## gaseous Cr(CO)4(SMe2), name: tetracarbonyl(dimethyl sulfide)chromium
B2GP-PLYP-D3(BJ)//ωB97X-D3(BJ) results
remark: not checked against measurements; spin-contaminated
VDE (anion): 1.21 eV

## gaseous CoCp(C4H6), name: (butadiene)(cyclopentadienyl)cobalt
r2SCAN-D4//ωB97X-D3(BJ) results
remark: not checked against measurements; a ground state's spin is unsure
E(neutral) − E(anion) at the rearranged anion geometry: 1.07 eV

## gaseous Ni(PH3), name: (phosphine)nickel
PBE0-D3(BJ)//ωB97X-D3(BJ) results
remark: not checked against measurements
VDE (fragmented anion, loosely held together): 1.15 eV

## gaseous MnCp(CO)(N2), name: carbonyl(cyclopentadienyl)(dinitrogen)manganese
ωB97M-V//ωB97X-D3(BJ) results
remark: not checked against measurements; spin-contaminated
VDE (anion): 0.93 eV